Computed values

Formula & Space group & System & Method & Remark & Result & measured \\
\hline
PtSi (platinum silicide) & #62 & (001) facet, outer planes as cut: Si/Pt/Pt/Si at depths of 0.0/0.7/1.3/2.0 Å, axes: 5.7 × 3.6 × 6.0 Å & rev-vdW-DF2 & not checked against measurements & work function 4.93 eV & PtSi (Pnma): work function 4.97 eV \\
C & Fd-3m & interstitial Si, charge -1, 1 unpaired electron, no free-carrier scattering & PBEsol (partly with r2SCAN force constants) + T-matrix and Boltzmann transport & the same calculation in r2SCAN missed its lab check on dopants that give free carriers; leaves out scattering by the defect's spin or reorientation; from a small supercell, whose images affect the defect strongly & threshold defect concentration (lowering the lattice thermal conductivity at 300 K by 10%) 1.2e+18 cm⁻³; threshold defect concentration (lowering the lattice thermal conductivity at 300 K by 50%) 1.7e+19 cm⁻³ & - \\
pristine W(110) & - & reaction Ru(acac)2(CO)2 → C12H13O6Ru* + H* (by C-H scission; Ru(acac)2(CO)2 = bis(acetylacetonato)dicarbonylruthenium), 1.48 nm² surface unit cell, gas-phase pressure of 10 Pa & transition-state theory on rev-vdW-DF2//r2SCAN+rVV10 & this method missed its lab check on sticking probabilities; a lower path may exist & log10 of the reverse rate constant in s⁻¹ (250 °C) 4.6; log10 of the reaction probability per collision (250 °C) 0.0 & - \\
bare rutile TiO2(110) & - & ordered monolayer of the thiol C12H26S (R-SH → RS* + H*, R = dodecyl, H* on a surface anion) & r2SCAN+rVV10 on rev-vdW-DF2 geometries & not checked against measurements; sensitive to the slab's thickness; a small difference, which magnifies errors; at one density or more, not every molecule is bonded to the surface; at one density or more, protons moved, so the layer isn't quite the equation's product & reaction energy per added molecule (on going from 3.49 to 5.23 per nm², negative if favourable) -1.0 eV & - \\
reaction 8 RuAl(s) + Ru3(CO)12(g) → 4 Al2O3(s) + 11 Ru(s) + 12 C(s) & - & - & r2SCAN+rVV10//rev-vdW-DF2 & this method missed its lab check, putting depositions too far uphill & electronic reaction energy -39.01 eV; reaction free energy with each gas at 1 bar (200 °C) -35.20 eV; reaction free energy with each gas at 1 bar (300 °C) -34.44 eV; reaction free energy with each gas at 1 bar (400 °C) -33.65 eV & - \\
MoOF4 adsorbed on Mo(110) precovered with 10.7 H per nm² & - & 1.12 nm² cell & optB88-vdW//rev-vdW-DF2 & the same calculation in rev-vdW-DF2 missed its lab check on clean surfaces; it may split as it lands & change in adsorption energy from the clean surface (positive if weaker) 0.70 eV & - \\
dissociation of adsorbed MoOCl3 into adsorbed MoCl3 and O on Mo/Si-terminated tetragonal MoSi2(110) & - & - & optB88-vdW//rev-vdW-DF2 & the same calculation in rev-vdW-DF2 missed its lab check; no saddle, as the path falls straight to the products & energy of the proposed path's top above the adsorbed reactant 0.68 eV; energy of the proposed path's top relative to the gas-phase reactant -3.89 eV & - \\
gas-phase dissociative electron attachment e⁻ + TiCpBr2 → TiCpBr + Br⁻ & - & - & ωB97M-V//ωB97X-D3(BJ) & not checked against measurements & thermochemical threshold energy at 0 K 0.34 eV & - \\
Co & P63/mmc & cleavage through a sheet of Pd on Co sites in the (0001) plane, 4.78 Pd per nm² or 1 per 4 primitive cells of the plane, neutral cell, cut between atomic planes 1.98 Å apart & r2SCAN on rescaled PBEsol geometries & not checked against measurements & change in the rigid work of separation per Pd atom (from the pure crystal's) -0.48 eV; peak traction (in rigid separation, estimated at PBEsol's peak opening) 31.5 GPa; relative change in the peak traction (from the pure crystal's, estimated at PBEsol's peak opening) -9.2 % & - \\
Ta(NH)Cl5 adsorbed on the nitrogen-terminated (10-11) face of epsilon-phase TaN & - & - & r2SCAN+rVV10//rev-vdW-DF2 & the same calculation in rev-vdW-DF2 missed its lab check & formation energy (against Ta(s), HCl(g), NH3(g) and H2(g)) -9.18 eV & - \\
copper (111) surface with adsorbed Al(CH3) & - & A = 0.9 nm² & r2SCAN+rVV10//rev-vdW-DF2 & not checked against measurements; the surface itself rearranges; at best metastable in rev-vdW-DF2 & mean formation energy per adsorbate (12.2 per nm², against Al(s), CH4(g) and H2(g)) 0.53 eV & - \\
germanium (100)-(2×1) surface passivated with one OH and one H per dimer, OH groups in a line on one side of the dimer row & - & reaction O-H* + SiH2(NEt2)2 → O-SiH2(NEt2)* + HNEt2 (first ligand exchange), surface supercell of 1.28 nm² & RPBE//r2SCAN+rVV10 & r2SCAN+rVV10 missed its lab check on barriers; crowded by its periodic images & activation barrier (from the adsorbed state) 0.53 eV; transition-state energy (relative to the separated reactants) 1.02 eV; reverse barrier (from the adsorbed products) 1.11 eV; overall barrier (largest rise from any state to a later one, desorption included) 1.02 eV & - \\
low-density amorphous InGaZnO4 (5.24 g/cm³) & - & O atom (bonded to 1 In and 2 Zn; 3.84 Å from the defect) at an O vacancy (charge 0; the missing O was bonded to 1 In, 1 Ga and 1 Zn; nearest metals Ga at 1.5 Å, In at 1.9 Å, Zn at 3.0 Å, Zn at 3.4 Å and Zn at 3.7 Å) & r2SCAN & not checked against measurements; a learned potential made the glass; with the core hole its sign may differ & initial-state O 1s binding-energy shift (relative to its element's mean in the defect-free film) 0.07 eV; initial-state O 1s binding-energy shift (relative to the same atom without the defect) 0.44 eV & - \\
Mn at the (10-13)[1-210] symmetric tilt grain boundary in hcp Ru & - & substituting for Ru 2.3 Å from the boundary plane, one solute atom per 0.67 nm² & r2SCAN & this method missed its lab check & segregation energy from a substitutional site in bulk Ru (negative if bound) -0.08 eV & - \\
trimethylsilylated α-cristobalite SiO2(101) (2.4 OSiMe3/nm², 2.4 OH/nm²) & - & C atom (in C7H6O; bonded to H and 2 C; one of 5 alike) of reacted benzaldehyde (turned into C8H9O (with CH3 from the slab, on Si)), θ = 0.61 nm⁻² & r2SCAN+rVV10 & one of several forms of this termination; other products may be lower & bond length C-H 1.08 Å; bond length C-C 1.39 Å; height above the adsorbate-free surface's top heavy atom -0.2 Å & - \\
sphalerite-structure GaN:(Ca,Ti) with 25 at.% Ca and 25 at.% Ti relative to all cations & - & zero stress, one Ga24Ca12Ti12N48 special quasirandom structure (SQS) & r2SCAN & the same calculation in HSE06 missed its lab check & calculated band gap (counting any defect levels) 1.33 eV & - \\
gaseous SiF3(OiPr)⁺ & - & doublet, cation of: trifluoro(isopropoxy)silane & ωB97X-D3(BJ) & - & zero-point energy 2.880 eV & - \\
vacuum-separated HfO2 (110) slab containing 8 cation layers and constructed from the monoclinic structure (space group P21/c) & - & bare slab subjected to a biaxial strain of +1.5% & LDA on r2SCAN+rVV10 geometries & not checked against measurements & surface energy (mean of both faces, relative to the equally strained crystal) 1.67 J/m2; energy relative to the bulk monoclinic (P21/c) phase without strain 541.9 meV per cation; energy of the equally strained crystal that it was cut from relative to the bulk monoclinic (P21/c) phase without strain 34.0 meV per cation; magnitude of the difference between its faces' vacuum levels 0.00 eV & - \\
Rh2Si & #62 & 0.2 at% Si above stoichiometry & r2SCAN + transition-state theory with r2SCAN vibrations & this method missed its lab check on diffusion in compounds; a lower path may exist & Arrhenius activation energy at 300 °C of the net-transport (not tracer) diffusivity of whole formula units (along b) 1.27 eV; log10 of the net-transport (not tracer) diffusivity of whole formula units in cm²/s at 100 °C (along b) -23.3; log10 of the net-transport (not tracer) diffusivity of whole formula units in cm²/s at 300 °C (along b) -17.2; log10 of the net-transport (not tracer) diffusivity of whole formula units in cm²/s at 400 °C (along b) -15.5; prefactor of the net-transport (not tracer) diffusivity of whole formula units (along b) 9e-07 cm²/s; activation volume of the net-transport (not tracer) diffusivity of whole formula units (along b) 0.80 atomic volumes & - \\
dissociation step *Al(CH2CHCH2)(CH3) → *Al(CH3) + *CH2CHCH2 on the (110) facet of IrAl terminated by both Al and Ir & - & - & rev-vdW-DF2 & - & Al-C distance in the transition state (breaking bond) 2.94 Å; magnitude of the transition state's imaginary frequency (rigid slab) 126 cm-1; net Bader charge on the adsorbate in the transition state 0.55 e; zero-point correction to the forward barrier -0.02 eV & - \\
wurtzite beryllium oxide & - & phosphorus-on-beryllium substitution, 1E20 defects/cc, defect charge +3, free-carrier scattering off & HSE06 (partly with r2SCAN force constants) + T-matrix and Boltzmann transport & the same calculation in r2SCAN missed its lab check on dopants that give free carriers; the defect's scattering is probably a little low; from a small supercell, whose images affect the defect strongly; the force constants are rough & lattice thermal conductivity at 300 K (perpendicular to c) 149 W/(m K); lattice thermal conductivity at 300 K (along c) 149 W/(m K) & - \\
HfCp(NMe2)3 adsorbed on fluorinated wurtzite ZnO(10-10), with 11.9 F per nm² & - & coverage 0.50 per nm², intact & r2SCAN+rVV10 & not checked against measurements; the surface is metastable, as it has a lower form; a bond of the surface opens & adsorption energy (negative if bound) -2.62 eV & - \\
alpha-quartz GeO2 & P3121 & vacancy of O, charge +1, spin 1/2, about C1 symmetry, nucleus: Ge with 4 O at 1.74 to 1.75 Å, 3.18 Å from the atom with the most spin & DD-PBE0 on HSE06 geometries & this charge is never the stable one; the isotropic part lacks core polarization & isotropic ⁷³Ge hyperfine coupling a -22.8 MHz; axial ⁷³Ge hyperfine coupling b (A∥ = a + 2b) -1.13 MHz & - \\
TaBr3 adsorbed on the Al-terminated Al3Ta(110) surface & - & - & detailed balance with unit sticking on optB88-vdW//rev-vdW-DF2 & the same calculation in rev-vdW-DF2 missed its lab check on binding energies & log10 of the desorption rate constant in s⁻¹ (200 °C) -25.0; log10 of the desorption rate constant in s⁻¹ (300 °C) -17.5; log10 of the desorption rate constant in s⁻¹ (400 °C) -12.2 & - \\
beta-Si3N4 & P63/m & C on N's site next to a vacancy of N, charge +1, spin 1/2, on the N site with 3 Si at a mean 1.74 Å and the N site with 3 Si at a mean 1.74 Å, about C1 symmetry, nucleus: Si with 3 N at 1.73 to 1.75 Å and 1 C at 1.85 Å, 1.85 Å from the atom with the most spin & PBEsol on HSE06 geometries & this charge is never the stable one & net spin on the atom (in its Voronoi cell) 0.014 electrons & - \\
a regular Al-O bond near the interface of amorphous Al2O3 on bixbyite In2O3(001) & - & 2.0 Å into the amorphous Al2O3 from interface 2, total charge 0, reaction: Al-O + H2 → Al-H + H-O & r2SCAN + harmonic transition-state theory & one path at one site in one model; may include a change elsewhere in the stack; an end point may not be fully relaxed; only H's modes are counted, with one too many at the saddle; no tunnelling; not checked against measurements & kinetic isotope effect on the reverse rate, hydrogen over deuterium (at 125 °C) 2.4; kinetic isotope effect on the reverse rate, hydrogen over deuterium (at 400 °C) 1.6 & - \\
the gas-phase ion-pair formation e⁻ + SnCl(NMe2)2 → SnCl(NMe2)⁺ + NMe2⁻ + e⁻ & - & - & r2SCAN-D4//ωB97X-D3(BJ) & not checked against measurements; a structure keeps a stray imaginary mode & thermochemical threshold energy at 0 K 8.07 eV & - \\
perovskite SrTiO3 & - & (001) film clamped to the lattice of CaRuO3, space group I4cm, pseudocubic axes a ≤ b & r2SCAN+rVV10 & not checked against measurements; the cell is polar, so this may be a frozen ferroelectric's response; omits the quantum motion that keeps real SrTiO3 non-polar & ionic polarization from formal charges 16.0 μC/cm² & - \\
gas-phase reaction SiH3 → SiH2 + H & - & - & a collision-limit estimate on PBE0-D3(BJ) & not checked against measurements & log10 of an upper bound on the high-pressure rate constant in s⁻¹ (200 °C) -17.0; log10 of an upper bound on the high-pressure rate constant in s⁻¹ (300 °C) -11.2; log10 of an upper bound on the high-pressure rate constant in s⁻¹ (400 °C) -7.2 & - \\
Al0.67Sc0.33N:In (8.33 cat%), layered hexagonal structure with the layers fixed flat & - & zero stress, one Al28Sc16In4N48 special quasirandom structure (SQS) & r2SCAN+rVV10 & not checked against measurements & energy relative to the wurtzite phase 97.9 meV per formula unit & - \\
OSG network (SiCOH) of composition Si27C18O45H54 with 1.5 silicon atoms per CH3 group & - & reaction Si-CH3 + NH3 → Si-NH2 + CH4 of one molecule with one Si-CH3 bond, transition-state geometry for breaking one typical 1.84 Å bond joining the target Si (neighbors: 3 O, 1 C) to the leaving C (neighbors: 3 H, 1 Si, angles to this bond 109°, 110° and 113°) & r2SCAN+rVV10 & the glass is a bond-switching model & imaginary wavenumber with the rest of the glass held still 1175 cm-1; distance from the attacked Si to the leaving C 2.23 Å; distance from the attacked Si to the molecule's N 1.87 Å; distance from the molecule's N to the transferred H 1.38 Å; distance from the leaving C to the transferred H 1.30 Å & - \\
β-gallium oxide & - & fluorine-on-oxygen substitution, threefold-coordinated O site with two octahedral Ga neighbors, charge state +1, free-carrier scattering neglected, defect concentration 1×10²⁰ cm⁻³, lattice parameters b < c < a & PBEsol (partly with r2SCAN force constants) + T-matrix and Boltzmann transport & the same calculation in r2SCAN missed its lab check on dopants that give free carriers; the defect's scattering is probably a little low & lattice thermal conductivity at 300 K (along a) 12.2 W/(m K); lattice thermal conductivity at 300 K (along b) 19.9 W/(m K); lattice thermal conductivity at 300 K (perpendicular to a and b) 15.9 W/(m K) & - \\